At the SevenNet-l3i5+D3(BJ) (machine-learned potential) level, Zn<sub>2</sub>CdTeO<sub>6</sub> (space group R3, rhombohedral) shows a formation energy of -1.3 eV per atom.
At the DFT-r2SCAN level, CaAs2 (space group Cmcm) shows a formation energy of -0.8 eV per atom.
At the BLYP level, Hf<sub>3</sub>TiP<sub>4</sub> (space group P3m1, trigonal) shows a formation energy of -1.2 eV per atom.
At the MACE-MPA-0 (machine-learned potential) level, BaSrCdSb<sub>2</sub> (space group Cmc2<sub>1</sub>, orthorhombic) shows a formation energy of -0.9 eV per atom.
At the DFT-HSE06 level, Ta2BeNb3 (space group R-3m) shows a formation energy of 0.1 eV per atom.
According to OFR2, MgY2Rh (space group P4/mmm) has a formation energy of -0.5 eV per atom.
At the r2SCAN+SOC level, Ti3WAl2 (space group P-3m1) shows a formation energy of -0.4 eV per atom.
According to MACE-MPA-0 (machine-learned potential), SrBO<sub>3</sub> (space group P1, triclinic) has a formation energy of -2.6 eV per atom.
At the DFT (LDA) level, Zn2SeTe (space group Pmmn) shows a formation energy of -0.2 eV per atom.
According to MACE-MPA-0 (machine-learned potential), Sr<sub>2</sub>IrSnN<sub>2</sub> (space group Pmmm, orthorhombic) has a formation energy of -0.4 eV per atom.
According to DFT (LDA), Mg<sub>2</sub>HfZn<sub>3</sub> (space group P4/mmm, tetragonal) has a formation energy of -0.1 eV per atom.
According to SevenNet-l3i5 (machine-learned potential), MoTi<sub>3</sub>C<sub>2</sub>Si<sub>2</sub> (space group Pmm2, orthorhombic) has a formation energy of -0.4 eV per atom.
At the PET-OMat-S (machine-learned potential) level, Cu2Ag (space group P4/nmm) shows a formation energy of 0.2 eV per atom.
At the DFT-PBEsol level, MnFe<sub>2</sub>Ga (space group Fm-3m, cubic) (remark: not the ground state) shows a formation energy of -0.1 eV per atom.
According to DFT (LDA), Zr<sub>4</sub>CuPdAs<sub>6</sub> (space group I-42m, tetragonal) (remark: doubtful: it includes the strain energy of another functional's geometry) has a formation energy of -0.8 eV per atom.
According to DFT-r2SCAN, SrRhGa (space group P4/nmm, tetragonal) has a formation energy of -0.7 eV per atom.